compound; symmetry; system; theory; shortest distance from Ti to the nearest Ti [Å]; shortest distance from Ti to the nearest W [Å]; shortest distance from W to the nearest W [Å]
W; Im-3m; randomly placed Ti atoms on W sites, 6.0 per 100 lattice sites; GGA-PBEsol; 2.73; 2.71; 2.69